ordered WS0.5Se1.5 in #156, uniaxial [1-100] strain of -1% / GFN1-xTB (tight binding) / volume 18.2 Å³/atom
Sn2Re2S7Se in #156 / PBE+D3(BJ) / volume 19.9 Å³/atom